Within HSE, oxygen vacancy with 2 incorporated hydrogen atoms near the interface of amorphous HfO2 on amorphous SiO2 (2.0 Å into the a-HfO2 from interface 1) (remark: one site in one model; shallow levels aren't counted; the passivant doesn't stay bonded at the defect; the defect moves or rebonds away from this site) is found to have a q(E_F = E_VBM), a-HfO2 of 4 e and a stable charge state at the CBM of amorphous HfO2 of 0.00 e.